Simulation summary

Within r2SCAN+rVV10, NaHoF4 (P3) is found to have a bulk modulus of 93 GPa.

Within r2SCAN, BaPdS2 (Cmcm) is found to have a density of 4.94 g/cm³, an energy above competing phases of 5 meV/atom and a cohesive energy of 4.45 eV/atom.

Hf2MnB2 (P4/mbm) was studied in r2SCAN, where its formation energy equals -0.6 eV/atom.

LiMnN (F-43m) was studied in PBE, where its density equals 4.32 g/cm³, its energy above competing phases equals 248 meV/atom and its cohesive energy equals 3.79 eV/atom.

MgMnO2(OH)2 (C2/m) was studied in PBE, where its largest atomic moment equals 2.46 μB, its magnetisation equals 0.00 T and its lead of parallel spins over the best other order equals -10 meV per magnetic atom.

MgRuO4 (I41md) was studied in r2SCAN, where its density equals 4.91 g/cm³, its cohesive energy equals 4.80 eV/atom and its states at Fermi level equals 0.162 per eV per atom.

Ni5Be2Al (P4/mmm) was studied in r2SCAN, where its shear modulus equals 103 GPa and its Young's modulus equals 263 GPa.

Within r2SCAN, Pb5Fe2O7Cl2 (I4/mmm) is found to have a calculated least direct gap of 0.29 eV.

ScCuAuSi2 (I-4m2) (ISPIN = 1) was studied in r2SCAN, where its formation energy equals -0.5 eV/atom.

Within r2SCAN+U, Na2Co3F12 (P1) is found to have a volume of 12 Å³/atom.

Tl3NiF5 (P4/mmm) was studied in r2SCAN+U, where its magnetic moment equals 0.0 μB/atom.

Be2MnF6 (C2) was studied in PBE, where its density equals 1.98 g/cm³, its energy above competing phases equals 36 meV/atom and its cohesive energy equals 4.95 eV/atom.